## WTiIr2O8 (space group Immm), (010) surface, 9.7 Å film
DFT (r2SCAN) results
surface energy: 1.76 J/m2

## tetragonal Ni₂Au₃Al₃(110) (space group P4mm, No. 99), 11.5 Å thin film
DFT-PBE results
remark: doubtful: it includes the strain energy of another functional's geometry
surface energy: 0.98 J/m2

## LaCu2Si2 (space group I4/mmm), (100) surface, 8.3 Å film
DFT-PBE results
surface energy: 1.43 J/m2

## HgAs2O6 (space group P-31m), (11-20) surface, 9.9 Å film
DFT-PBEsol results
remark: doubtful: it includes the strain energy of another functional's geometry
surface energy: 0.78 J/m2

## NaLiSe (space group F-43m), (110) surface, 9.2 Å film
DFT-PBEsol results
remark: doubtful: it includes the strain energy of another functional's geometry
surface energy: 0.32 J/m2

## tetragonal Lu₂Pd₂In(100) (space group P4/mbm, No. 127), 3.8 Å thin film
PET-OMat-S (machine-learned potential) results
surface energy: 1.19 J/m2

## rhombohedral sodium niobate(11-20) (space group R3c, No. 161), 11.0 Å thin film
BLYP results
remark: doubtful: it includes the strain energy of another functional's geometry
surface energy: 0.71 J/m2

## ilmenite-type zinc metastannate(0001), 9.4 Å thin film
rigid-ion Morse (force field) results
surface energy: 0.88 J/m2

## LiAg3Cl4 (space group C2/m), (100) surface, 12.8 Å film
LDA (VWN) results
remark: doubtful: it includes the strain energy of another functional's geometry
surface energy: 0.26 J/m2

## monoclinic Nb₂W₃Mo₂(100) (space group C2/m, No. 12), 9.9 Å thin film
DFT-PBE results
remark: doubtful: it includes the strain energy of another functional's geometry
surface energy: 3.23 J/m2

## W2CoB2 (space group Immm), (100) surface, 4.7 Å film
MACE-MPA-0 (machine-learned potential) results
surface energy: 3.94 J/m2

## orthorhombic platinum silicide(001), 12.0 Å thin film
PW91 results
surface energy: 1.53 J/m2

## PbGe3 (space group P3m1), (11-20) surface, 4.2 Å film
DFT (r2SCAN) results
remark: doubtful: it includes the strain energy of another functional's geometry
surface energy: 0.59 J/m2

## trigonal GaVC₂(11-20) (space group P3m1, No. 156), 8.4 Å thin film
DFT-PBEsol results
surface energy: 1.48 J/m2

## L12 Fe₃Pt(111), 6.4 Å thin film
PW91 results
remark: doubtful: it includes the strain energy of another functional's geometry
surface energy: 2.07 J/m2

## LaOF (space group F-43m), (110) surface, 6.1 Å film
DFT-PBE results
surface energy: 0.72 J/m2

## rhombohedral Ba₂P(10-11) (space group R-3m, No. 166), 11.7 Å thin film
MS2 results
remark: doubtful: it includes the strain energy of another functional's geometry
surface energy: 0.39 J/m2

## Si2CGe (space group Pmn21), (100) surface, 11.7 Å film
DFT (r2SCAN) results
remark: doubtful: it includes the strain energy of another functional's geometry
surface energy: 0.53 J/m2

## tetragonal RuCoSi₂(110) (space group P4/mmm, No. 123), 4.1 Å thin film
DFT-PBE results
surface energy: 1.37 J/m2

## hexagonal Ta₂NbN₃(10-10) (space group P-62m, No. 189), 17.7 Å thin film
RPBE results
remark: doubtful: it includes the strain energy of another functional's geometry
surface energy: 3.11 J/m2

## β-BaZn₂As₂(101), 3.9 Å thin film
AM05 results
surface energy: 0.70 J/m2

## brookite titanium dioxide(010) (space group Pbca, No. 61), 13.8 Å thin film
SevenNet-l3i5 (machine-learned potential) results
surface energy: 0.81 J/m2
measured: TiO2 (brookite, Pbca): mean surface energy 1 J/m² (calorimetry)

## monoclinic Ir₄ZnAlB₄(110) (space group C2/m, No. 12), 11.3 Å thin film
DFT (r2SCAN) results
surface energy: 2.51 J/m2

## cubic TiNiSi(110) (space group F-43m, No. 216), 3.9 Å thin film
DFT-PBE results
remark: doubtful: it includes the strain energy of another functional's geometry
surface energy: 2.22 J/m2